Computed values

With DFT (r2SCAN), we obtain for orthorhombic BaCuSn2S4 (Cmcm, No. 63) a density of electronic states at εF of 0.28 per eV per atom. Calculations on Rb4OIBr (Cmcm) with hybrid DFT (HSE06) yield a calculated minimum direct band gap of 1.87 eV, a calculated Eg^SOC of 1.87 eV and a calculated minimum vertical band gap in the presence of SOC of 1.87 eV. Calculations on V5WMn4 (P4/mmm) with DFT (r2SCAN) yield a magnitude of ms(Mn) with SOC of 2.68 μB. Calculations on triclinic La4PtBr5 (P-1, No. 2) with r²SCAN+rVV10 shifted to the HSE06 gap yield a refractive index at 589 nm in a direction 6° from the a axis of 1.59, a refractive index approximately perpendicular to (001) at a wavelength of 589 nm of 1.49 and a 589 nm refractive index along an indicatrix axis inclined at 8° to b of 1.82. With DFT (r2SCAN), we obtain for triclinic Cr4Al11 (P-1, No. 2) a rigidity modulus of 74.9 GPa, an elastic modulus of 180 GPa, a ν of 0.20, a volumetric mass density of 3.77 g/cc, a bulk modulus (K) of 98.0 GPa and a universal elastic anisotropy index of 0.47. With r²SCAN+U, we obtain for trigonal NiRuSbO6 (P-31c, No. 163) a Vzz(O) of -8.72 ×10²¹ V/m², an O quadrupolar asymmetry parameter ηQ of 0.19, a magnitude of the O quadrupole coupling constant of 5.40 MHz and an O NQR frequency ν_NQR (highest line) of 1.61 MHz. Calculations on monoclinic magnesium hydrogen sulfate (Mg(HSO4)2) (P2_1/c, No. 14) with DFT (r2SCAN) yield an electronic band gap at the r2SCAN level without SOC of 6.72 eV. With hybrid DFT (HSE06), we obtain for monoclinic Na3TbBi2S6 (C2/m, No. 12) (remark: 4f levels left out) a calculated bandgap energy of 2.79 eV.